Computed values

Formula  Symmetry  System  Functional  Remark  Result
SiH3F(a) → SiH3(a) + F(a) on the Ru(0001) facet  -  -  rev-vdW-DF2  this method missed its lab check; it probably has a faster way to split; only an estimate, as no saddle converged; a reactant or product has no intact minimum  TS energy vs. gas-phase reactant -1.40 eV
electron-impact dissociative attachment of MoSF gas forming MoS and F⁻  -  -  CCSD(T)//ωB97X-D3(BJ)  not checked against measurements; some of this molecule's thresholds have a large triples correction  minimum energy thermochemically required for the reaction at 0 K 2.36 eV
HfO2 in space group Pca2₁ (No. 29)  -  (001) film at -1% biaxial strain  G0W0@r²SCAN on r²SCAN+rVV10 geometries  not checked against measurements  calculated band gap 6.5 eV
V_O defect in amorphous InGaZnO4 with a low density of 5.53 g/cm³  -  168-atom sample no. 4  r²SCAN + transition-state theory  a learned potential made the glass; not checked against measurements; corrected for the glass's own relaxation  effective activation energy of defect diffusion, charge state +2, 100 to 400 °C 1.30 eV; log10 of the diffusion pre-exponential factor D0 in cm²/s, charge state +2, 100 to 400 °C -0.6
SiBrN(CH3)2(ads) → SiN(CH3)2(ads) + Br(ads) on Si-terminated tetragonal MoSi2(112)  -  -  rev-vdW-DF2  this method missed its lab check  activation energy from the adsorbed reactant 0.27 eV
Se_S in free-standing monolayer 1T-HfS2  -  -  r²SCAN+rVV10  a lower bound, as the guest's own compounds aren't counted; not checked against measurements  neutral defect formation energy under Hf-rich conditions, with μ_Se referenced to solid Se -2.19 eV; neutral defect formation energy under S-rich conditions, with μ_Se referenced to solid Se 0.41 eV
gaseous AlS⁺  -  triplet, cation of: aluminium monosulfide  ωB97M-V//ωB97X-D3(BJ)  the singlet is spin-contaminated, so the true gap is probably about twice this  electronic energy difference (singlet minus triplet) 0.14 eV
clean Rh(111) surface  -  Br atom (bonded to 3 Rh of the surface; one of 2 alike) of reacted Br2 (split into 2 × Br (on Rh)), coverage 1.01 per nm²  RPBE ΔSCF on r²SCAN+rVV10 geometries  not checked against measurements; other products may be lower  change in Br 3d5/2 binding energy from that of Br bonded to Br in Br2 vapour, after adding the surface's pre-adsorption work function -3.28 eV
rock salt HfN  Fm-3m  averaged over orientations, single crystal with fully diffuse surfaces  PBEsol + a Boltzmann size-effect model  not checked against measurements; its bulk resistivity comes from a calculation that missed its lab check  electrical resistivity as a 5 nm thin film at 295 K 17.1 μΩ cm; electrical resistivity as a 10 nm thin film at 295 K 13.8 μΩ cm; electrical resistivity as a 20 nm thin film at 295 K 12.2 μΩ cm; electrical resistivity as a 50 nm thin film at 295 K 11.3 μΩ cm
alpha-quartz SiO2  P3_221  F atom occupying an O lattice site, charge +1, atom: O with 2 Si at 1.58 to 1.64 Å, 2.6 Å from the defect  HSE06 ΔSCF on r²SCAN geometries  such values missed their lab check  O 1s core-level shift relative to the perfect crystal 1.56 eV
H abstraction from adsorbed SiH2OC(CH3)(CHC(CH3)(O)), giving SiHOC(CH3)(CHC(CH3)(O))* + H*, on Mo(321)  -  -  RPBE//rev-vdW-DF2  not checked against measurements  reaction energy with each species adsorbed separately -0.87 eV
aqueous equilibrium [Fe(H2O)6]³⁺ + P2O7⁴⁻ ⇌ [Fe(HP2O7)(OH)(H2O)3]⁻ + 2 H2O  -  ligand, in any protonation state: pyrophosphate  ωB97M-V/C-PCM//B3LYP-D4 with no outer waters  the same calculation in ωB97M-V/SMD missed its lab check  binding constant expressed as log10 K at 25 °C 78.8